Computed values

With rev-vdW-DF2, we obtain for the reaction O2* → 2 O* on Rh(111) precovered with 1.9 (MeCp) per nm² (1.57 nm² cell) (remark: this method missed its lab check on clean surfaces' barriers) a forward activation barrier from the adsorbed reactant of 0.06 eV and a reverse activation energy relative to the separately adsorbed products of 2.58 eV.

With RPBE//rev-vdW-DF2, we obtain for the reaction Ni(Me-amd)2* → Ni(Me-amd)* + Me-amd* on Ni/Si-terminated NiSi(111) precovered with 7.8 Ni per nm² (1.54 nm² cell, Me-amd: N,N'-dimethylacetamidinate) (remark: the surface itself rearranges; the saddle has no imaginary mode on a rigid slab) a forward activation barrier from the adsorbed reactant of 0.77 eV.

With r2SCAN+rVV10//rev-vdW-DF2, we obtain for TaF5(a) → TaF4(a) + F(a) on Al-terminated Al3Ta(110) predosed to a coverage of 17.2 H atoms/nm² (slab area 1.4 × 10⁻¹⁴ cm² per cell) (remark: the same calculation in rev-vdW-DF2 missed its lab check on clean surfaces' barriers; the surface itself rearranges; the search may have missed a lower arrangement of the layer; may include a further rebuilding of the surface) a forward activation barrier from the adsorbed reactant of 0.73 eV.

With RPBE//rev-vdW-DF2, we obtain for the reaction CCOH* → CCO* + H* on Al/Ru-terminated RuAl(110) a forward activation barrier from the adsorbed reactant of 1.04 eV.

With RPBE//rev-vdW-DF2, we obtain for the reaction SiHF3* → SiHF2* + F* on Si-terminated ZrSi2(021) (axes c < a < b) (remark: DFT didn't follow the whole path) a forward activation barrier from the adsorbed reactant of 0.93 eV and a TS energy vs. gas-phase reactant of 1.00 eV.

Calculations on the reaction Ir(C2H4)2(acac)* → Ir(C2H4)2* + acac* on Ir(111) precovered with 7.4 O per nm² (1.61 nm² cell, acac: acetylacetonate) with RPBE//rev-vdW-DF2 (remark: the reactant is unbound in this method, so this means little) yield a forward activation barrier from the adsorbed reactant of 0.64 eV.

Calculations on cleavage of Si3H8* into SiH3SiH2SiH2* + H* on a TaSi2(10-12) slab terminated by Si and pre-covered by 7.9 CH3O per nm² (slab area 1.53 × 10⁻¹⁴ cm² per cell) with RPBE//rev-vdW-DF2 (remark: the surface itself rearranges; the layer rearranges into a lower form than its reference; an adsorbed state may be short-lived; it may split as it lands; the layer has a lower arrangement that the search missed; counts from the reactant's rearranged layer; the top may be too high, as its layer is in a higher form than the reactant's; the search may have missed a lower arrangement of the layer; may include a further rebuilding of the surface; getting through the layer probably has a higher barrier; the reactant is unbound in this method, so this means little) yield a forward activation barrier from the adsorbed reactant of 2.30 eV.

Calculations on the elementary step CH3CHNCH3* → CH3CNCH3* + H* at the Co/Si-terminated (110) surface of CoSi2 with RPBE//rev-vdW-DF2 yield a forward activation barrier from the adsorbed reactant of 0.34 eV and a TS energy vs. gas-phase reactant of -0.27 eV.

With r2SCAN+rVV10//rev-vdW-DF2, we obtain for decomposition of adsorbed Ru(CH2CHCHCH2)(CO)3 to adsorbed Ru(CH2CHCHCH2)(CO)2 and adsorbed CO on Ru(0001) with 10.1 preadsorbed O atoms per nm² (slab area 1.59 × 10⁻¹⁴ cm² per cell) (remark: the same calculation in rev-vdW-DF2 missed its lab check on clean surfaces' barriers; a ligand is bound by another atom than usual; the barrier may be too high, as the path starts above the reactants' lowest state; the saddle has no imaginary mode on a rigid slab) a forward activation barrier from the adsorbed reactant of 0.49 eV.

With rev-vdW-DF2, we obtain for the reaction AlH2(Me-amd)* → AlH2* + Me-amd* on Co(0001) (Me-amd: N,N'-dimethylacetamidinate) (remark: this method missed its lab check; only an estimate, as no saddle converged; a reactant or product has no intact minimum; further bonds break past the saddle) a forward activation barrier from the adsorbed reactant of 1.32 eV and a TS energy vs. gas-phase reactant of -1.00 eV.

Calculations on CHOH* → HCO* + H*, Al/Cu-terminated θ-CuAl2(101) with r2SCAN+rVV10//rev-vdW-DF2 (remark: the same calculation in rev-vdW-DF2 missed its lab check) yield a forward activation barrier from the adsorbed reactant of 0.89 eV.

Calculations on MoO2Cl2(ads) → MoO2Cl(ads) + Cl(ads) on Mo(321) at a NH precoverage of 12.6 nm⁻² (slab area 1.11 × 10⁻¹⁴ cm² per cell) with RPBE//rev-vdW-DF2 (remark: a bond is so stretched that an adsorbate may be little more than its pieces; it may split as it lands; the saddle has no imaginary mode on a rigid slab; the top lies below the separated reactants or products) yield a forward activation barrier from the adsorbed reactant of -0.05 eV.

Calculations on breakdown of Hf(NH2)I4 already adsorbed on Hf/N-terminated HfN(100) into HfI4* and NH2* with RPBE//rev-vdW-DF2 yield a forward activation barrier from the adsorbed reactant of 1.06 eV.

Calculations on the reaction cyclo[CH2CH2CHCHCH]* → CpH* + H* on Al-terminated D023-ZrAl3(110) with optB88-vdW//rev-vdW-DF2 (remark: the same calculation in rev-vdW-DF2 missed its lab check) yield a forward activation barrier from the adsorbed reactant of 1.22 eV.

With RPBE//rev-vdW-DF2, we obtain for SiH3N(CH3)2* → SiH2N(CH3)2* + H* on Si-terminated C54-TiSi2(111) with preadsorbed CH3 at 8.8 nm⁻² (slab area 1.36 × 10⁻¹⁴ cm² per cell) (remark: the surface itself rearranges; an adsorbed state may be short-lived; it may split as it lands; the barrier may be far too high, as the path may not begin at the reactant's lowest pose; the layer rearranges into a higher form than its reference, and a lower one may exist; may include a further rebuilding of the surface; the reactant is unbound in this method, so this means little) a forward activation barrier from the adsorbed reactant of 2.04 eV.

Calculations on the dissociation of adsorbed CH3I to adsorbed CH3 and I on Sc/Si-terminated ScSi(010) (unit cell with c < a < b) with rev-vdW-DF2 (remark: this method missed its lab check) yield a forward activation barrier from the adsorbed reactant of 0.12 eV and a TS energy vs. gas-phase reactant of -0.80 eV.